Calculated properties

PBEsol run on tetragonal WFeCu₂Sb₂ (P4mm), +4.5% strain along the [110] axis, no transverse cell relaxation finished: magnetization M = 0.00 Bohr magnetons per atom
LDA+U run on tetragonal PbMnTiO₄ (I4mm) finished: magnetization M = 0.45 Bohr magnetons per atom